First-principles data

* V2OF4 (space group P-1, triclinic), neutral oxygen monovacancy, 28-atom simulation cell, with respect to the elemental phases: r²SCAN+D3(BJ) defect formation enthalpy ΔH_f 5.2 eV
* CdS (space group R3m, rhombohedral), phosphorus-on-sulfur substitution (site 3 of 3), site fraction 1/12: r²SCAN+D3(BJ)-ATM (remark: doubtful: the moment doesn't fit the electron count, so bands are partly filled on this k-mesh) net spin magnetisation per cell 0.818 Bohr magnetons, largest local magnetic moment (spin contribution) 0.303 Bohr magnetons
* Sn3Pd3Mg2 (10-11) (space group P63/mcm, hexagonal), film thickness 10.9 Å: DFT-HSE06 D(E) averaged from about 0.2 eV below to about 0.2 eV above E_F 0.325 states/eV per atom
* SnAgNi2 (010) (space group Ama2, orthorhombic), film thickness 9.6 Å: DFT-HSE06 D(E) averaged from about 0.2 eV below to about 0.2 eV above E_F 0.467 states/eV per atom
* Ni2TaMg (space group P4/mmm, tetragonal): PET-OMat-S (machine-learned potential) G_Hill 45.56 GPa, VRH-averaged elastic modulus E 118.9 GPa, elastic constant C11 148.7 GPa, elastic constant C12 107.0 GPa, elastic constant C13 64.26 GPa, elastic constant C33 151.5 GPa
* ZrWMo2S8 (space group P3m1), neutral S vacancy (site 8 of 8), 36-atom cell: DFT (LDA) D(E) averaged from about 0.4 eV below to about 0.4 eV above E_F 0.209 states/eV per atom
* AlInAsSb (space group R3m, rhombohedral), neutral antimony antisite on the aluminum site, 28-atom simulation cell, with respect to the elemental phases: optB88-vdW (remark: doubtful: it includes the strain energy of another functional's geometry) defect formation enthalpy ΔH_f 2.5 eV
* GeCu2O4 (space group C2/c), S substituting for O, 1 in 16: DFT-HSE06 computed widest DOS gap near the Fermi level E_F 2.427 eV, computed gap between the highest occupied and lowest unoccupied levels 2.427 eV, net spin magnetisation per cell 0.000 Bohr magnetons, largest local magnetic moment (spin contribution) 0.762 Bohr magnetons
* angelellite (Fe4As2O11): DFT-PBEsol (remark: not the ground state) net magnetic moment μ 1.0 μB/atom
* Bi2AuLa (space group P4/nmm, tetragonal), silver-on-gold substitution, site fraction 1/8: DFT-HSE06 D(E) averaged from about 0.4 eV below to about 0.4 eV above E_F 0.288 states/eV per atom
* AlW4NbN6 (space group P3m1, trigonal), neutral aluminum antisite on the tungsten site (site 3 of 4), 48-atom simulation cell, with respect to the elemental phases: MACE-MPA-0 (machine-learned potential) defect formation enthalpy ΔH_f -1.5 eV
* TaMo2 (space group P4/mmm): DFT-HSE06 D(E) averaged from about 0.4 eV below to about 0.4 eV above E_F 0.425 states/eV per atom
* SnPb3Se3Te (110) (space group P4mm, tetragonal), film thickness 15.7 Å: TPSS E_vac − E_VBM 4.1 eV
* Zr6B2CS3 (space group C2/m, monoclinic): DFT-PBEsol Debye temperature derived from elastic moduli 550.3 K
* Ni3Ir2Ru5 (space group P3m1, trigonal), molybdenum-on-ruthenium substitution (site 5 of 5), 6.67% Mo doping: DFT-r2SCAN D(E) averaged from about 0.4 eV below to about 0.4 eV above E_F 0.971 states/eV per atom, degree of spin polarisation around E_F -26.88 %, net spin magnetisation per cell 6.516 Bohr magnetons, largest local magnetic moment (spin contribution) 0.806 Bohr magnetons
* Sn2Ge3 (space group C2/c), Pb substituting for Sn (next to 4 Ge), 1 in 12: DFT-PBEsol D(E) averaged from about 0.4 eV below to about 0.4 eV above E_F 0.125 states/eV per atom
* Al4Cu3Ag2Ti (010) (space group Cm, monoclinic), film thickness 8.3 Å: r²SCAN+D3(BJ)-ATM work function Φ 4.3 eV
* Ru3Rh2CoAl6 (space group Immm): DFT-r2SCAN cell length a 4.176 Å, lattice constant b 5.917 Å, lattice constant c 12.53 Å, ρ 7.827 g/cm³, mean nearest-neighbour distance 2.535 Å, minimum nearest-neighbour distance 2.523 Å
* AlBa2 (010) (space group C2/m, monoclinic), film thickness 9.1 Å: DFT (LDA) D(E) averaged from about 0.2 eV below to about 0.2 eV above E_F 1.280 states/eV per atom
* Au2Ga2Sn (space group P63/mmc): DFT-HSE06 (remark: doubtful: it includes the strain energy of another functional's geometry) ΔH_f -0.2 eV/atom
* Ca3Ir2B (space group C2/c), (110) surface, 12.2 Å film: PET-OMat-S (machine-learned potential) specific surface energy 0.8 J m-2
* Sn2AsTe (space group P-3m1): DFT-r2SCAN D(E) averaged from about 0.4 eV below to about 0.4 eV above E_F 0.436 states/eV per atom
* PdTiSi (space group Pnma, orthorhombic): PBEsol+DMFT largest persistent d-electron local moment in the paramagnet 0.080 Bohr magnetons, largest instantaneous d-shell moment m_inst 1.632 Bohr magnetons, quasiparticle mass enhancement 1.163
* Al6WTa (space group Cmmm, orthorhombic): DFT-PBEsol computed energy gap 0.0 eV